Computed values

LDA run on PtSnZrS4Se2 (Cm, No. 8) (remark: doubtful: it includes the strain energy of another functional's geometry) finished: formation energy per atom = -0.79 eV atom⁻¹
PET-OMAD-S (machine-learned potential) run on Ta2ZrHfSe8 (C2/m, No. 12) (remark: doubtful: it includes the strain energy of another functional's geometry) finished: energy relative to the composition-weighted average of HfTaSe4 and ZrTaSe4 in their P-3m1 forms = 0.305 meV per atom
r2SCAN run on Nb2ScLuO8 (Cm, No. 8) (remark: doubtful) finished: mh* (harmonic average over directions) = 4.257 m0
r2SCAN0 run on Al4GaAs5 (I-4m2, No. 119), on the lattice of GaAl4P5 finished: calculated lowest direct band-gap energy E_dir = 2.911 eV
PBEsol run on AlScInN3 (P2/m) finished: minimum optical phonon frequency ω_min at the Γ point (imaginary modes negative) = 120.9 cm⁻¹, average ε∞ = 8.388, directionally averaged long-wavelength refractive index = 2.896
SevenNet-0 (machine-learned potential) run on CdAl2Pd9 (P-3m1, No. 164) finished: K0 = 156 GPa
r2SCAN run on ZrZn2 (P-62m) finished: calculated E_gap = 0.00 eV [experimental value: ZrZn2 (phase not stated): band gap = 0 eV (a metal, no gap)]
HSE06 run on Ga3BN2P2 (P3m1, No. 156) finished: θD from the mean sound velocity = 589.1 K
r2SCAN+rVV10 run on SrClI (Pnma, No. 62) (remark: without LO-TO splitting) finished: highest Γ-point phonon frequency = 190 cm⁻¹
SCAN+rVV10 run on wolframite-type WMgO4 (P2/c, No. 13), +1% biaxial strain in the (001) plane finished: calculated lowest direct band-gap energy E_dir = 3.786 eV [experimental value: unstrained WMgO4 (wolframite, P2/c): band gap = 4.06 eV (direct, optical absorption)]
MACE-MPA-0 (machine-learned potential) run on CuPd2Fe (P4/mmm, No. 123), +0.75% uniaxial strain along [001] (remark: without LO-TO splitting) finished: highest Γ-point phonon frequency = 225 cm⁻¹
r2SCAN run on AlIn3P4 (Pm, No. 6) finished: minimum optical phonon frequency ω_min at the Γ point (imaginary modes negative) = 55.67 cm⁻¹